Calculated properties

Formula  Symmetry  Method  Heat of formation [eV per atom]  experimental value
HfNb4N3  I4/mmm  PBEsol  -1.1  -
trigonal Al1 Mn6 Nb4 Zn1  P-3m1, trigonal  r2SCAN  -0.1  -
monoclinic B3 Ga7  C2/m, monoclinic  r2SCAN  0.1  -
monoclinic Ba1 Cu2 S3 Sr1  C2, monoclinic  r2SCAN  -1.5  -
rhombohedral Pb1 Se2 Sn1  R-3m, rhombohedral  r2SCAN+rVV10  -0.5  -
monoclinic K1 Mo1 O6 V1  Cm, monoclinic  r2SCAN+rVV10  -2.3  -
hexagonal B3 Mn1 Re3 Tc3  P63mc, hexagonal  r2SCAN  -0.3  -
triclinic Cr1 Nb1 O7 Y1  P-1, triclinic  r2SCAN+rVV10  -2.8  -
Cu2SnPS4F  I-4  r2SCAN+rVV10  -0.7  -
RbBaBi6  Fm-3m  r2SCAN+rVV10  -0.3  -
monoclinic O1 Si2 Ti5  C2/m, monoclinic  r2SCAN  -1.2  -
rhombohedral TiNi (nickel titanium)  R3m, rhombohedral  r2SCAN  -0.3  TiNi (phase not stated): formation enthalpy -66.53 kJ/mol (298 K)
AlHfO2(BO3)  P-1  r2SCAN  -3.2  -
monoclinic O5 Ru1 V2  C2/c, monoclinic  HSE06  -2.1  -
triclinic Se4 W1 Zr1  P1, triclinic  r2SCAN+rVV10  -1.0  -
Co2NiPt  Cmcm  r2SCAN  -0.1  -
tetragonal Ga2 S6 Si1 Zn1  P-4, tetragonal  r2SCAN+rVV10  -0.8  -
monoclinic N1 Sc3 Zr1  P2/m, monoclinic  r2SCAN  -0.9  -
triclinic Fe1 P5 Si3  P1, triclinic  r2SCAN+rVV10  -0.2  -
V2ZnSn2  P3m1  r2SCAN  -0.1  -
Zn3WO5  P3  r2SCAN  -1.7  -
monoclinic Cu1 Fe2 S2 Se2 Tl1  C2/m, monoclinic  r2SCAN  -0.4  -
MoSi2O7  P4bm  r2SCAN+rVV10  -2.6  -
tetragonal C1 Mn1 Nb1  P4/nmm, tetragonal  PBEsol  -0.3  -
ZrNb2O7  P212121  r2SCAN+rVV10  -3.2  -
cubic Ti1 W1  Fd-3m, cubic  BEEF-vdW  0.0  -
triclinic Fe1 I1 Mn1 Se2  P-1, triclinic  r2SCAN+rVV10  -0.6  -
triclinic Fe1 O6 Sb2 Sc1  P-1, triclinic  r2SCAN+U+rVV10  -2.1  -
ZrNiCu2  Pmc21  r2SCAN  -0.2  -
tetragonal Fe4 Si2 V1  P42/mnm, tetragonal  r2SCAN  -0.1  -
tetragonal F6 La1 Mn1  P42/m, tetragonal  r2SCAN+U  -3.6  -
Hf2TaFe8Al  P-4m2  revTPSS  -0.3  -